Q: What does hybrid DFT (HSE06) give for InSnSb in No. 156 ([0001] axis strained uniaxially by -0.75%) (remark: doubtful)?
A: The mean Fermi velocity ⟨v_F⟩ is 10.13 10⁵ m/s.

Task: estimate the DFT (r2SCAN) result for LiAu2Sn in No. 225 (remark: doubtful).
Answer: mean Fermi velocity ⟨v_F⟩ 10.89 10⁵ m/s

Task: estimate the hybrid DFT (HSE06) result for TiCuZnCd in No. 47 (remark: doubtful).
Answer: mean Fermi velocity ⟨v_F⟩ 5.025 10⁵ m/s

Task: estimate the mBEEF result for InSnSb2 in No. 65 (in the unit cell of AuSnSb2) (remark: doubtful).
Answer: mean Fermi velocity ⟨v_F⟩ 9.604 10⁵ m/s

Task: estimate the optB88-vdW result for CaZrCu2 in No. 123 (in the unit cell of CaZrIr2) (remark: doubtful).
Answer: mean Fermi velocity ⟨v_F⟩ 3.345 10⁵ m/s

Q: What does DFT-PBEsol give for CuLi in No. 221 (remark: doubtful)?
A: The mean Fermi velocity ⟨v_F⟩ is 9.143 10⁵ m/s.

Task: estimate the DFT (r2SCAN) result for Ti3Si in No. 221 (remark: doubtful).
Answer: mean Fermi velocity ⟨v_F⟩ 2.229 10⁵ m/s

Q: What does sX-LDA give for RuPb in No. 221?
A: The mean Fermi velocity ⟨v_F⟩ is 9.056 10⁵ m/s.

Q: What does SCAN give for La2Cu in No. 164 (remark: doubtful)?
A: The mean Fermi velocity ⟨v_F⟩ is 3.183 10⁵ m/s.

Q: What does DFT-PBEsol give for TiS in P63/mmc (-1.6% biaxial strain in the (10-10) plane)?
A: The mean Fermi velocity ⟨v_F⟩ is 2.840 10⁵ m/s, the E_strain is 6.550 meV atom⁻¹ and the direction-averaged in-plane stress σ_ip (positive for tension) is -4.804 GPa.

Q: What does LAK give for NbW3 in No. 71 (remark: doubtful)?
A: The mean Fermi velocity ⟨v_F⟩ is 7.692 10⁵ m/s.

Task: estimate the AM05 result for IrNi3 in No. 221 (remark: doubtful).
Answer: mean Fermi velocity ⟨v_F⟩ 2.407 10⁵ m/s